{"compound": "(2×1)-reconstructed Si(100) surface with each dimer atom capped by one Br", "system": "Cl atom (in CH3AlCl; bonded to Al) of reacted AlMe2Cl (split into CH3AlBrCl (with Br from the slab, with no bond to the surface) and CH3 (on Si)), adsorbed at an areal density of 0.85/nm²", "method": "r2SCAN on r2SCAN+rVV10 geometries", "remark": "other products may be lower", "atoms-in-molecules (AIM) charge on Cl in the ground state [e]": -0.81, "atoms-in-molecules (AIM) charge on Cl with the core vacancy present and its charge counted [e]": 0.01, "adsorbate Bader electron gain in the core-hole state (overstates charge transfer)": 0.17}
{"compound": "aqueous Si(OSiH₃)₂(NH₂)-NHSiH₃ + H₃PO₄ + H₃O⁺ reaction (Si–N cleavage, silicon oxynitride cluster model)", "system": "microsolvated by 3 additional H2O, c(preassociated etchant) = 1 mol/L, associative path", "method": "ωB97M-V/C-PCM//B3LYP-D4", "remark": "this method missed its lab check; the change with temperature is unreliable; probably overstates the barrier, as another protonated group would leave first; ωB97M-V's Si-N barriers are far below those from measured etch rates", "log10 k (Eyring, per bond, k in s⁻¹, 80 °C, 1 M preassociated etchant)": 9.8, "log10 k (Eyring, per bond, k in s⁻¹, 160 °C, 1 M preassociated etchant)": 9.5}
{"compound": "zinc-blende GaP", "space_group": "F-43m", "system": "N on P's site next to interstitial H, charge 0, spin 1/2, about C3v symmetry, nucleus: P with 4 Ga at 2.33 to 2.36 Å, 2.33 Å from the atom with the most spin, mean of 3 alike", "method": "r2SCAN on HSE06 geometries", "remark": "the isotropic part lacks core polarization", "A_iso(³¹P) [MHz]": 66.7, "³¹P dipolar HFC A_dip (A∥ = A_iso + 2A_dip) [MHz]": 12.5}
{"compound": "PH₃ on alpha-cristobalite SiO₂(101) bearing 4.9 surface NH₂ groups per nm²", "system": "intact molecule, surface coverage 0.61 nm^-2", "method": "RPBE-D3//r2SCAN+rVV10", "remark": "not checked against measurements; the surface is metastable, as it has a lower form", "adsorption energy E_ads (negative = exothermic) [eV]": -0.29}
{"compound": "unsupported 8-cation-layer Hf₀.₅Zr₀.₅O₂ (100) slab cleaved from the tetragonal P42/nmc phase", "system": "indexed with a = 3.6 Å, b = 3.6 Å, c = 5.2 Å, alternating Hf/Zr planes, (1×2) surface cell, unpassivated", "method": "r2SCAN+rVV10", "remark": "this method missed its lab check; it may have no barrier to the lower form; only metastable", "relaxation of the metal-layer spacing d_1,2 compared with the bulk crystal (first layer on the side with the higher vacuum energy level) [%]": -17.6, "relaxation of the metal-layer spacing d_2,3 compared with the bulk crystal (first layer on the side with the higher vacuum energy level) [%]": 11.8, "relaxation of the metal-layer spacing d_3,4 compared with the bulk crystal (first layer on the side with the higher vacuum energy level) [%]": -6.3, "relaxation of the metal-layer spacing d_4,5 compared with the bulk crystal (first layer on the side with the higher vacuum energy level) [%]": 7.8, "relaxation of the metal-layer spacing d_5,6 compared with the bulk crystal (first layer on the side with the higher vacuum energy level) [%]": -9.2, "relaxation of the metal-layer spacing d_6,7 compared with the bulk crystal (first layer on the side with the higher vacuum energy level) [%]": 19.0}
{"compound": "Ga-Zn-O in the amorphous phase (Ga:Zn at. ratio 5:1)", "system": "O atom (bonded to 2 Ga and 1 Zn; 2.88 Å from the defect) at an O vacancy with one H 2.2 Å away (charge -1; as H on metal; the missing O was bonded to 2 Ga and 1 Zn; the metals nearest to the vacant site are Ga at 1.6 Å, Ga at 1.7 Å, Zn at 2.4 Å, Ga at 3.0 Å and Ga at 3.1 Å)", "method": "HSE06 on r2SCAN geometries", "remark": "such values missed their lab check; a learned potential made the glass; metals trap two of the electrons", "C_Q(¹⁷O) [MHz]": 6.04}
{"compound": "the reaction MoF6* → MoF5* + F* on Mo(110) precovered with 10.7 O per nm²", "system": "1.12 nm² cell", "method": "rev-vdW-DF2", "remark": "this method missed its lab check on clean surfaces' barriers; the layer rearranges into a higher form than its reference, and a lower one may exist; an adsorbed state may be short-lived; the layer has a lower arrangement that the search missed", "barrier height from the adsorbed reactant to the transition state [eV]": 0.34}
{"compound": "In/Ta-substituted SrHfO₃ in the perovskite structure (1 Hf-site In and 1 Hf-site Ta per 8 f.u.)", "system": "space group P1̄, lowest-energy configuration sampled, fully relaxed at zero pressure", "method": "DD-PBE0 on r2SCAN+rVV10 geometries", "remark": "not checked against measurements", "calculated band gap Eg [eV]": 5.35}
{"compound": "excess Co atom in non-crystalline La₂O₃", "system": "averaged over the lowest-energy site in each cell", "method": "HSE06 on r2SCAN geometries", "remark": "not checked against measurements; a learned potential made the glass; charge or spin leaves the guest in some cells", "transition level ε(+3/+2) measured from the VBM [eV]": 1.04}
{"compound": "C", "space_group": "Fd-3m", "system": "interstitial C, net spin 1 μB at charge +1 and 0 μB at charge 0", "method": "HSE06", "remark": "the spin is unsure; may be a broken-symmetry spin state; such values missed their lab check", "energy released on relaxing charge state +1 from the equilibrium geometry of charge state 0 to its own [eV]": 0.23, "S (q = +1, from the q = 0 geometry)": 2.8, "accepting-mode phonon energy ħΩ for charge state +1, along the +1/0 configuration coordinate [meV]": 82, "energy released on relaxing charge state 0 from the equilibrium geometry of charge state +1 to its own [eV]": 0.16, "S (q = 0, from the q = +1 geometry)": 2.3, "accepting-mode phonon energy ħΩ for charge state 0, along the +1/0 configuration coordinate [meV]": 71}
{"compound": "unmodified rhodium (111)", "system": "ordered monolayer of the carboxylic acid C3H6O2 (R-COOH → RCOO* + ½ H2, R = ethyl), 4.02 molecules/nm², 1 per cell", "method": "optB88-vdW on rev-vdW-DF2 geometries", "remark": "this kind of calculation missed its lab check; such changes were mostly too negative; noisy by about 0.05 eV", "work function shift ΔΦ on coating [eV]": -1.51}
{"compound": "amorphous In-Ga oxide (In:Ga = 1:2)", "system": "O atom (bonded to 2 In and 1 Ga; 3.34 Å from the defect) at interstitial H (charge -1; as a hydroxyl; nearest metals Ga at 2.5 Å, Ga at 2.6 Å, In at 2.6 Å, Ga at 2.8 Å and In at 2.8 Å)", "method": "r²SCAN", "remark": "such values missed their lab check; a learned potential made the glass; metals trap two of the electrons, and in HSE06 such forms are almost never as stable as charge +1; includes a lasting rearrangement of the glass", "C_Q(¹⁷O) [MHz]": 5.28, "electric-field-gradient (EFG) asymmetry η": 0.59}
{"compound": "amorphous indium gallium zinc oxide with an atomic ratio of In:Ga:Zn = 10:1:1", "system": "In atom (bonded to 5 O at 2.02 to 2.32 Å), pristine structure from quench run 7", "method": "r2SCAN with semicore states", "remark": "such values missed their lab check, which had only other elements; a learned potential made the glass", "¹¹⁵In NMR quadrupolar coupling parameter C_Q [MHz]": 247}
{"compound": "amorphous Ga-Zn oxide (Ga:Zn = 2:1)", "system": "H atom (neighbours Ga at 1.64 Å (which has 3 O), Zn at 1.82 Å (3 O); nearest O at 2.72 and 2.81 Å) at interstitial H (charge -1; as H on metal; nearest metals Ga at 1.6 Å, Zn at 1.8 Å, Zn at 3.0 Å, Ga at 3.4 Å and Ga at 3.4 Å)", "method": "r²SCAN", "remark": "such values missed their lab check, which had only other elements; a learned potential made the glass; usually not the lowest form at this charge", "²H quadrupole coupling constant C_Q [MHz]": 0.070, "electric-field-gradient (EFG) asymmetry η": 0.20}
{"compound": "chlorine-doped c-SrTiO₃ (Pm-3m) (Cl on 2.08% of O sites, 1.0×10²¹ Cl atoms per cm³)", "system": "periodic neutral impurities, r2SCAN lattice of the undoped host, spin-orbit coupling neglected", "method": "r²SCAN", "remark": "not checked against measurements; forms that distort the whole host were lower", "scattering potential of the dopant for conduction electrons (product of cell volume and r.m.s. matrix element, wave vector change 0.80 Å⁻¹, 0.09 eV from the band edge) [eV Å³]": 10}
{"compound": "baddeleyite-type hafnium(IV) oxide", "system": "complex formed by a Sr substitutional on Hf and the H interstitial, charge 0, spin 1/2, about C1 symmetry, nucleus: Hf with 7 O at 2.03 to 2.28 Å, 3.91 Å from the atom with the most spin", "method": "PBEsol on HSE06 geometries", "remark": "this charge is never the stable one; the isotropic part lacks core polarization", "¹⁷⁷Hf Fermi contact hyperfine interaction [MHz]": 4.66, "¹⁷⁷Hf anisotropic hyperfine parameter b (A∥ = a + 2b) [MHz]": 3.91}
{"compound": "oxygen vacancy in amorphous In–Al–Zn–O (In:Al:Zn = 3:1:2)", "method": "HISS", "remark": "a learned potential made the glass; leaves out levels buried in the valence band; some of its traps are shallow in r2SCAN, and may ionise in a larger cell", "site-to-site standard deviation of the filled Kohn-Sham defect level, q = 0 [eV]": 0.63}
{"compound": "monoclinic gallium sesquioxide", "system": "complex formed by a F substitutional on O and a Zn substitutional on Ga, charge +1, spin 1/2, on the Ga site with 4 O at a mean 1.84 Å and the O site with 3 Ga at a mean 1.91 Å, about C1 symmetry, nucleus: Ga with 4 O at 1.82 to 1.88 Å, 3.21 Å from the atom with the most spin", "method": "HSE06", "remark": "the isotropic part lacks core polarization", "⁶⁹Ga A-tensor eigenvalue of least magnitude [MHz]": -28.7, "intermediate-magnitude principal value of the ⁶⁹Ga hyperfine tensor [MHz]": -30.2, "principal value of A(⁶⁹Ga) with the greatest magnitude [MHz]": -30.7}
{"compound": "Cl-modified α-Al₂O₃(0001) (O → 2 Cl, 2.9 nm⁻², from the bare surface)", "system": "recoil ejection of AlCl from the surface, kick along the outward normal to the group fragment of 1 Al and 1 Cl as a whole, which has 2 Al-O and 2 Al-Cl bonds to the surface and whose Al lies 1.64 Å below the highest atom, 1.37 nm² cell at 0 K", "method": "r²SCAN", "mean partial charge from Bader analysis on the oxygen attached to it before momentum transfer [e]": -1.67}
{"compound": "Ba₅Hf₄O₁₃ in the Ruddlesden-Popper structure", "system": "I4/mmm structure at its equilibrium lattice parameters", "method": "r2SCAN+rVV10", "remark": "not checked against measurements", "average length of the bonds to barium [Å]": 2.909, "shortest Ba–ligand distance [Å]": 2.639, "effective coordination number (ECoN) of Ba": 10.7, "largest deviation of Ba from its ideal lattice site [Å]": 0.06, "average length of the bonds to hafnium [Å]": 2.083, "shortest Hf–ligand distance [Å]": 2.075}
{"compound": "tetragonal (P42/nmc) phase of Hf₀.₅Zr₀.₅O₂ doped with Li on 6.25% of cation sites, with 4.69% of the O sites vacant for charge compensation", "system": "cell and ions relaxed to zero stress, single Hf₁₅Zr₁₅Li₂O₆₁ SQS cell", "method": "LDA", "remark": "the same calculation in r2SCAN+rVV10 missed its lab check; the tetragonal cell is distorted, and is tetragonal only on average; the cell is held, and may deform if free; the atoms moved further after the cell was relaxed, which leaves some stress; nearer to cubic than to tetragonal", "mean static dielectric constant at fixed strain": 39.0, "minimum principal value of the static relative permittivity tensor at fixed strain": 25.3, "median principal value of the static relative permittivity tensor, constant strain": 31.4, "largest principal static dielectric constant at fixed strain": 60.3}
{"compound": "ditantalum carbide (Ta₂C)", "space_group": "P3̄m1, trigonal", "system": "Cl interstitial, other low-energy geometry: Cl_C with the ejected host C off-lattice, Cl–Ta coordination number 6, Cl offset 0.01 Å from the nearest ideal C site", "method": "r2SCAN+rVV10 on rescaled r2SCAN geometries", "remark": "not checked against measurements; the lowest interstitial has a host atom off its site, which may take a high barrier to reach", "ΔE vs. r2SCAN ground-state site (Cl coordinated by 6 Ta, off-site host C), excl. ZPE [eV]": 0.03}
{"compound": "In-Zn-O in the amorphous phase (In:Zn at. ratio 1:2)", "system": "Zn atom (bonded to 4 O; 3.18 Å from the defect) at an O vacancy holding one H (charge -1; as H on metal; the missing O was bonded to 4 Zn; nearest metals Zn at 1.7 Å, Zn at 1.7 Å, Zn at 1.9 Å, Zn at 2.3 Å and Zn at 3.2 Å)", "method": "LAK on r2SCAN geometries", "remark": "such values missed their lab check; a learned potential made the glass; it may ionize in a larger cell; metals trap two of the electrons, and in HSE06 such forms are almost never as stable as charge +1", "⁶⁷Zn NMR quadrupolar coupling parameter C_Q [MHz]": -21.4}
{"compound": "P21/c ZrO₂ with 3.12% of the cations replaced by Si and 3.12% by Ti", "system": "cell and ions relaxed to zero stress, single Zr₃₀SiTiO₆₄ SQS cell", "method": "HSE06", "remark": "not checked against measurements", "ε∞ (mean)": 4.49}
{"compound": "oxygen vacancy in amorphous In–Mg–Zn–O (In:Mg:Zn = 3:1:2)", "system": "site-averaged, EF at the CBM, relative to ½O₂", "method": "HSE06 (relaxed in HSE06)", "remark": "a learned potential made the glass; not checked against measurements; some of its traps are shallow in r2SCAN, and may ionise in a larger cell", "energy required to form the defect in charge state 0 [eV]": 3.19}
{"compound": "In-Ga-O in the amorphous phase (In:Ga at. ratio 1:1)", "system": "In atom (bonded to 6 O; 3.77 Å from the defect) at an O vacancy with one H 2.1 Å away (charge -1; as H on metal; the missing O was bonded to 3 Ga; the metals nearest to the vacant site are Ga at 1.7 Å, In at 1.7 Å, Ga at 2.7 Å, Ga at 3.3 Å and Ga at 3.4 Å)", "method": "HSE06 on r2SCAN geometries", "remark": "such values missed their lab check, which had only other elements; a learned potential made the glass; metals trap two of the electrons, and in HSE06 such forms are almost never as stable as charge +1; includes a lasting rearrangement of the glass", "¹¹⁵In NMR quadrupolar coupling parameter C_Q [MHz]": 107}
{"compound": "4H-carborundum", "system": "Pt interstitial, direction-averaged, 4H stacking, 1 × 10²⁰ uncharged defects per cm³", "method": "HSE06 (partly with r2SCAN force constants) + T-matrix and Boltzmann transport", "remark": "the same calculation in r2SCAN missed its lab check; from a small supercell, whose images affect the defect strongly", "decrease in the lattice contribution to the thermal conductivity at 300 K [%]": 79, "additional thermal resistivity at 300 K [m K/kW]": 8.0}
{"compound": "buckled-dimer Si₀.₅Ge₀.₅(100)p(2×2) surface without adsorbates", "system": "B atom (in BF2; bonded to 2 F, and to Ge of the surface) of reacted BF3 (split into BF2 (on Ge) and F (on Si)), adsorbed at an areal density of 0.82/nm²", "method": "r2SCAN ΔSCF on r2SCAN+rVV10 geometries", "remark": "its lab check passed, but had no case like this; one random arrangement of the alloy; other products may be lower; less sure, as electrons probably drifted into a level that the hole pulls down", "binding energy Eb of the boron 1s level with respect to the vacuum level of the surface without adsorbates (calibrated to one measured line) [eV]": 197.52}
{"compound": "tmeda* → CH₃N(CH₂)CH₂CH₂N(CH₃)CH₃* + H* on Co/Si-terminated CoSi₂(110)", "system": "tmeda: tetramethylethylenediamine", "method": "optB88-vdW//rev-vdW-DF2", "remark": "the same calculation in rev-vdW-DF2 missed its lab check", "barrier height from the adsorbed reactant to the transition state [eV]": 1.03, "transition-state energy relative to the gas-phase reactant [eV]": -0.58}
{"compound": "diamond (Fd-3m) with Tl on 1.56% of the C sites (2.8×10²¹ cm⁻³)", "system": "periodic array of neutral dopants, at the undoped r2SCAN lattice, no spin-orbit coupling", "method": "TASK on r2SCAN geometries", "remark": "not checked against measurements; the valence band edge is ill-defined", "calculated centroid of the lowest majority-spin in-gap impurity band above the VBM [eV]": 0.27, "calculated EIB,bottom − EV for the lowest majority-spin impurity band in the gap [eV]": -0.01, "calculated top of the lowest majority-spin impurity band in the gap above the valence band edge [eV]": 1.16, "occupation of the lowest in-gap majority-spin impurity band [%]": 100, "thallium share of the lowest majority-spin impurity-derived band in the band gap [%]": 27, "fraction on the neighbours of Tl of the lowest majority-spin impurity band in the gap [%]": 38}
{"compound": "gas-phase ion-pair formation e⁻ + Mn(iPr-amd)2 → Mn(iPr-amd)⁺ + iPr-amd⁻ + e⁻", "system": "iPr-amd: N,N'-diisopropylacetamidinato", "method": "PBE0-D3(BJ)//ωB97X-D3(BJ)", "remark": "not checked against measurements", "thermochemical threshold at 0 K [eV]": 8.00}
{"compound": "HCOOH* → HCOO* + H* step on an Ru(101̄5) slab with 2.4 Me-amd per nm² already adsorbed", "system": "1.69 nm² cell, Me-amd: N,N'-dimethylacetamidinate", "method": "harmonic transition-state theory on rev-vdW-DF2", "remark": "this method missed its lab check on clean surfaces' barriers; any barrier to entering the layer is left out", "log10(reaction probability per collision from the gas) at 300 °C, site blocking by the layer ignored": 0.0}